At the rev-vdW-DF2 level, the reaction Mo(N(CH3)2)4* + H* → Mo(N(CH3)2)3* + HN(CH3)2* on Mo(110) precovered with 4.6 H per nm² (in-plane cell area 1.75 nm²) (remark: this method missed its lab check on clean surfaces' barriers; the clean surface's cell may differ in width) shows a ΔE$_{TS}$ relative to the clean surface (gas-phase reference for both) of 0.05 eV. At the optB88-vdW//rev-vdW-DF2 level, the reaction Ru(CH2CHCHCH2)(PhEt)* → Ru(CH2CHCHCH2)* + PhEt* on Ru(0001) precovered with 1.3 PhEt per nm² (1.59 nm² cell, PhEt: ethylbenzene) (remark: the same calculation in rev-vdW-DF2 missed its lab check on clean surfaces' barriers; the clean surface was searched harder than the layer; an earlier saddle may be higher) shows a ΔE$_{TS}$ relative to the clean surface (gas-phase reference for both) of 0.55 eV. At the r2SCAN+rVV10//rev-vdW-DF2 level, the reaction Ir(EtCp)(cod)* → Ir(cyclo[C(CHCH3)CHCHCHCH])(cod)* + H* on Ir(111) precovered with 1.2 (EtCp) per nm² (1.61 nm² cell, cod: 1,5-cyclooctadiene) (remark: the same calculation in rev-vdW-DF2 missed its lab check on clean surfaces' barriers; the barrier may be too high, as the path starts above the reactants' lowest state; it binds differently on the clean surface) shows a ΔE$_{TS}$ relative to the clean surface (gas-phase reference for both) of 0.44 eV. According to r2SCAN+rVV10//rev-vdW-DF2, the reaction H2* → 2 H* on Rh(111) precovered with 2.5 acac per nm² (1.57 nm² cell, acac: acetylacetonate) (remark: the same calculation in rev-vdW-DF2 missed its lab check on clean surfaces' barriers; the slab's lower magnetic state isn't used; the clean surface's cell may differ in width) has a ΔE$_{TS}$ relative to the clean surface (gas-phase reference for both) of 0.17 eV. According to r2SCAN+rVV10//rev-vdW-DF2, the reaction Cu(acac)2* → Cu(CH3C(O)CHC(CH2)O)(acac)* + H* on Al-terminated θ-CuAl2(001) precovered with 3.8 CH3 per nm² (1.83 nm² cell, acac: acetylacetonate) (remark: the same calculation in rev-vdW-DF2 missed its lab check on clean surfaces' barriers; the surface itself rearranges; the search may have missed a lower arrangement of the layer; the clean surface's value is doubtful) has a ΔE$_{TS}$ relative to the clean surface (gas-phase reference for both) of -0.52 eV. According to RPBE//rev-vdW-DF2, the elementary reaction SiH$_2$I$_2$* → SiHI$_2$* + H* on Si-terminated MoSi$_2$(112) (tetragonal phase) at a preadsorbed Si coverage of 16.9 nm⁻² (in-plane cell area 1.24 nm²) (remark: the layer has a lower arrangement that the search missed; the surface itself rearranges; counts from the reactant's rearranged layer; a lower path, on which other bonds change too, may exist; the clean surface was searched harder than the layer) has a ΔE$_{TS}$ relative to the clean surface (gas-phase reference for both) of 0.18 eV. According to optB88-vdW//rev-vdW-DF2, the reaction SiH4* → SiH3* + H* on Ni/Si-terminated NiSi(111) precovered with 1.9 acac per nm² (1.54 nm² cell, acac: acetylacetonate) (remark: the same calculation in rev-vdW-DF2 missed its lab check on clean surfaces' barriers; the clean surface's cell may differ in width; the clean surface's value is doubtful) has a ΔE$_{TS}$ relative to the clean surface (gas-phase reference for both) of -0.03 eV. According to r2SCAN+rVV10//rev-vdW-DF2, the reaction Co(acac)2* → Co(acac)* + acac* on Al/Co-terminated CoAl(110) precovered with 5.0 CH3 per nm² (1.6 nm² cell, acac: acetylacetonate) (remark: the same calculation in rev-vdW-DF2 missed its lab check on clean surfaces' barriers; the energy of spin polarization is rev-vdW-DF2's; the layer rearranges into a higher form than its reference, and a lower one may exist; the clean surface's value is doubtful; getting through the layer probably has a higher barrier; only an estimate, as no saddle converged; the slab's lower magnetic state isn't used; may be off by tenths of an eV, from the treatment of spin; may be bound too weakly, as this method favours another spin; it binds differently on the clean surface) has a ΔE$_{TS}$ relative to the clean surface (gas-phase reference for both) of 0.69 eV. At the RPBE//rev-vdW-DF2 level, the reaction SiH2Cl2* → SiHCl2* + H* on Co/Si-terminated CoSi(100) precovered with 8.5 Cl per nm² (1.17 nm² cell) (remark: the surface itself rearranges; getting through the layer probably has a higher barrier; it binds differently on the clean surface; the top lies below the separated reactants or products) shows a ΔE$_{TS}$ relative to the clean surface (gas-phase reference for both) of 2.52 eV.